[HSE06] CaNiO3 (Pnma): calculated min. direct gap = 0.77 eV
[r2SCAN+rVV10] Cu5O2Cl6 (P-1): largest site-resolved magnetic moment = 0.56 μ_B, saturation magnetization = 0.00 T
[HSE06] Co2In2Cr7S16 (R3m): mean atomic volume = 19.1 Å³/atom
[r2SCAN+rVV10] Ba2BiO3I (P4/nmm): magnetic moment = 0.00 μ_B/atom
[r2SCAN] K2Cu2NiO4 (C2/m): calculated density = 3.82 g/cm^3, decomposition energy ΔEd (compound minus competing phases) = 45 meV per atom, cohesive energy = 3.93 eV per atom
[r2SCAN] BaYb4O5 (I4/m): E_form = -3.00 eV per atom
[r2SCAN+rVV10] Mn2PtGa2 (Cmmm): E_form = -0.43 eV per atom
[r2SCAN+U] MnTaO4 (P2/c): E_form = -2.71 eV per atom